Within r2SCAN on HSE06 geometries, Pd on the Al site in AlN (charge 0, spin 3/2, about C3v symmetry, nucleus: Al with 4 N at 1.88 to 1.89 Å, 3.11 Å from the atom with the most spin, mean of 3 alike) is found to have a ²⁷Al nuclear quadrupole coupling constant (NQCC) of 2.14 MHz and an integrated spin magnetization in the atom's Voronoi volume of 0.006 electrons.
Within r2SCAN on HSE06 geometries, Hf on Al's site next to a vacancy of O in alpha-Al2O3 [R-3c] (charge -2, spin 1/2, about C1 symmetry, nucleus: Al with 3 O at 1.78 to 1.88 Å, 2.57 Å from the atom with the most spin) is found to have a ²⁷Al nuclear quadrupole coupling constant (NQCC) of -15.0 MHz and an integrated spin magnetization in the atom's Voronoi volume of 0.052 electrons.